First-principles data

We ran r2SCAN-D4//ωB97X-D3(BJ) on dissociative electron capture by gaseous ScH2(NH2) to form the ScH2⁻ anion and neutral NH2 (remark: not checked against measurements) and found that its 0 K thermochemical threshold energy is 3.42 eV.
We ran HSE06 hybrid DFT on interstitial K in ZnInGaO4 (R3m) and found that its nearest-neighbour distance dNN of K (neighbour: O), charge +1 is 2.27 angstrom.
We ran harmonic transition-state theory on optB88-vdW//rev-vdW-DF2 on the reaction Al(CH3CH(CH2)CH3)F* → Al(CH3CH(CH2)CH3)* + F* on Al-terminated Al3Ti(110) (remark: the same calculation in rev-vdW-DF2 missed its lab check on barriers) and found that its decadic logarithm of the forward rate coefficient in s⁻¹ at 200 °C is 7.4, its decadic logarithm of the forward rate coefficient in s⁻¹ at 300 °C is 8.4, its decadic logarithm of the forward rate coefficient in s⁻¹ at 400 °C is 9.1 and its log10 of the reverse rate constant in s⁻¹ at 300 °C, per site at unit coverages is 12.1.
When the reaction MoCp2H2 → MoH2(C5H5)* + C5H5* (MoCp2H2 = bis(cyclopentadienyl)dihydridomolybdenum) on bare Pt(111) (1.07 nm² cell, gas at 10 Pa) is calculated with transition-state theory on rev-vdW-DF2//r2SCAN+rVV10 (remark: this method missed its lab check on sticking probabilities; a higher saddle may lie on the way; its electronic state is in doubt; the adsorbed molecule has a nearly broken bond; the path was followed in a higher electronic state), the log10 of the net rate per site in s⁻¹ at 150 °C, ignoring competing reactions is 4.2, the log10 of the net rate per site in s⁻¹ at 250 °C, ignoring competing reactions is 4.0, the log10 of the net rate per site in s⁻¹ at 350 °C, ignoring competing reactions is 3.7 and the log10 of the net rate per site in s⁻¹ at 450 °C, ignoring competing reactions is 3.3.
When the reaction Hf(NEtMe)4 → C12H31HfN4* + H* (by C-H scission; Hf(NEtMe)4 = tetrakis(ethylmethylamido)hafnium) at a full inhibitor layer of butanal (bound by butanal → C4H7O* + ½ H2; 3.8 per nm²), less one molecule per cell, on bare Ru(0001) (1.57 nm² cell) is calculated with r2SCAN+rVV10 (remark: not checked against measurements; the inhibitors move aside, over an unknown barrier), the transition-state energy referenced to the reactants at infinite separation is -0.27 eV, the barrier height measured from the adsorbed state is 0.94 eV, the ΔE‡ shift of the TS level by the inhibitor (inhibited − uninhibited, best site on each) is 3.19 eV and the final-state energy with products adsorbed, relative to reactants at infinite separation is -1.13 eV.
We ran HSE06 hybrid DFT on V_O defect in the interface region of a-Al2O3 on a-InGaZn4O7 (distance to interface 1 = 0.2 Å, in a-Al2O3, nearest neighbors 1 × Al, 1 × Ga, 2 × Zn) (remark: one site in one model) and found that its net spin moment of the cell at charge +2 is 0.00 μ_B and its d_min(Ga-Zn) across the vacancy, q = +2 is 3.16 angstrom.
When an isolated slab with 8 metal-atom layers built from bulk ferroelectric Pca21 HfO2 in the (011) orientation (polar axis [001], NH occupying surface O sites at a coverage of 3 per 37 Å² on each face) is calculated with one-shot HSE06 on r2SCAN+rVV10 orbitals and geometries (remark: not checked against measurements), the bulk energy of the parent phase with respect to monoclinic P21/c bulk is 71.9 meV per cation.
When one NH3 molecule in glassy SiO2 of low density (guest at the saddle point in one glass model's migration bottleneck, inside a ring with 9 Si and 9 O members, centred 2.8 Å from the nearest atom before gas insertion, tightest contact H to O 2.33 Å) is calculated with r2SCAN+rVV10 (remark: the glass is a bond-switching model; one of the path's saddles is unconfirmed, so the barrier may be too low; a lower path may be missing; the top is approximate, as no saddle converged), the highest harmonic vibrational wavenumber of the guest in the rigid glass is 3600 cm⁻¹, the 2nd highest harmonic eigenfrequency of the guest with the glass immobilised is 3570 cm⁻¹, the 3rd highest guest harmonic frequency in the frozen-host approximation is 3460 cm⁻¹, the harmonic vibrational frequency of the guest's 4th highest mode with the glass atoms frozen is 1650 cm⁻¹, the harmonic vibrational frequency of the guest's 5th highest mode with the glass atoms frozen is 1630 cm⁻¹ and the harmonic vibrational frequency of the guest's 6th highest mode with the glass atoms frozen is 1070 cm⁻¹.
We ran HSE06 hybrid DFT on B on Al's site next to interstitial N in wurtzite AlN (P63mc) (in its lowest form at each charge) (remark: not checked against measurements) and found that its relaxation volume ΔV_rel of the -1 charge state, Fermi energy at the valence band edge is 0.5 Å^3, its relaxation volume (charge state -1, electron reservoir at the CBM) is -6.5 Å^3, its dE_f/dε_∥ ((001) biaxial strain, tension positive, charge state -1, EF = E_VBM) is -140 meV/%, its minimum ∂E_form/∂ε over orientations, uniaxial tension along [100] with lateral relaxation, charge state -1, Fermi level at Ev is -96 meV/% and its strain coefficient of the formation energy (tension positive) for uniaxial loading along [100] with free lateral relaxation, most positive over orientations, charge -1, Fermi level at EV is 43 meV/%.
We ran transition-state theory on HSE06-D3(BJ)//r2SCAN+rVV10 on the reaction Ru(tmm)(CO)3 → Ru(tmm)(CO)2* + CO (Ru(tmm)(CO)3 = tricarbonyl(trimethylenemethane)ruthenium) at a full inhibitor layer of 1,2,4-triazole (bound by triazole + NH2* → C2H2N3* + NH3; 3.4 per nm²), less one molecule per cell, on amorphous Si3N4 with 4.3 NH2 and 4.3 NH per nm² (1.16 nm² cell, gas at 10 Pa) (remark: not checked against measurements; its edge-sharing tetrahedra may be unusually reactive; one patch of a glass that a learned potential made; the slab has a lower form; with estimated vibrations) and found that its log10 of the net rate per site in s⁻¹ at 150 °C, ignoring competing reactions is -15.4, its log10 of the net rate per site in s⁻¹ at 250 °C, ignoring competing reactions is -12.5 and its log10 of the net rate per site in s⁻¹ at 350 °C, ignoring competing reactions is -10.5.
We ran a collision-limit estimate on CCSD(T)//PBE0-D3(BJ) on the gas-phase reaction Ta(NEt)F3 → Ta(NEt)F2 + F (remark: not checked against measurements) and found that its upper-bound log10 k(p→∞) at 200 °C, with k in s⁻¹ is -51.2, its upper-bound log10 k(p→∞) at 300 °C, with k in s⁻¹ is -39.3 and its upper-bound log10 k(p→∞) at 400 °C, with k in s⁻¹ is -30.9.
When the gas-phase reaction SiHMe3 + HF → SiHMe2F + CH4 is calculated with PBE0-D3(BJ), the ΔrH(298 K) is -136.9 kJ mol⁻¹ and the entropy of reaction, ΔS_rxn (T = 298 K, P = 1 bar) is 5 J/(mol K).